{"compound": "bare GaN(10-10) surface", "system": "ordered monolayer of the phosphonic acid C6H6F9O3P (R-PO(OH)2 → RPO3H* + H*, R = 1H,1H,2H,2H-perfluorohexyl, H* on a surface anion)", "method": "optB88-vdW on rev-vdW-DF2 geometries", "remark": "not checked against measurements; a small difference, which magnifies errors; at one density or more, protons moved, so the layer isn't quite the equation's product", "reaction energy per added molecule (on going from 2.03 to 2.43 per nm², negative if favourable) [eV]": -5.4, "reaction energy per added molecule (on going from 2.43 to 3.04 per nm², negative if favourable) [eV]": -6.4}